With PET-MAD-S 1.6 (machine-learned potential), we obtain for Au$_8$Ba$_2$Bi$_3$Sb in #6 (remark: doubtful: it relaxed to a cell whose proportions differ from the given one's by over 8%) an average volume per atom of 26.0 Å^3/atom.
Calculations on Cs4RbAuO2Te in P4/mmm (on the lattice of Cs4RbAuO2Se) with RS-DDH yield a calculated minimum vertical band gap of 3.162 eV.
Calculations on FeZn3O4 in Amm2 (spins 120° spiral) with DFT (PBEsol) yield a magnetization M of 0.00 Bohr magnetons per atom.
With MACE-MPA-0 (machine-learned potential), we obtain for Sc$_4$CoAu$_2$Ga in #166 a bulk modulus K of 85 GPa.